* ZnGaON in Pca2₁: r2SCAN meta-GGA G-modulus 73.1 GPa, Young's modulus 192 GPa, negative ratio of transverse to axial strain 0.31, density 5.91 g/cc, hydrostatic bulk modulus 170 GPa, universal anisotropy index A^U 0.19
* C₆H₁₃Cl₃CoN₂ in P2₁: HSE06 hybrid DFT calculated band-gap energy 4.70 eV
* InIBr₄ in C2/c: r2SCAN+rVV10 electric field gradient (EFG) V_zz at indium nuclei -0.93 ×10²¹ V/m², In-site field-gradient asymmetry parameter 0.23, magnitude of e²qQ/h at the In site 17.4 MHz, frequency of the uppermost In NQR line 2.89 MHz, electric field gradient (EFG) V_zz at iodine nuclei 175 ×10²¹ V/m², I-site field-gradient asymmetry parameter 0.01
* La5N4F in Immm: r2SCAN meta-GGA ε′(633 nm) 2.1, absorptive part ε_2 of the complex permittivity for 633 nm light 0.90